Computed values

α-cristobalite SiO₂(101) surface with 4.9 single silanol groups per nm², C atom (in C3H9Al; bonded to 3 H and Al; C-Al 1.96 Å; one of 2 alike) of the adsorbed product of the step O-SiMe3* + Al2Me6 → O-Al2Me5* + SiMe4 (earlier: SiMe3(NMe2) binds at O-H and loses NMe2 as HNMe2), at a coverage of 0.61/nm² by r2SCAN ΔSCF on r2SCAN+rVV10 geometries (remark: its lab check passed, but had no case like this; the product may have lower forms) => core-level C 1s binding energy (from the vacuum level of the adsorbate-free surface, calibrated to one measured line) 289.02 eV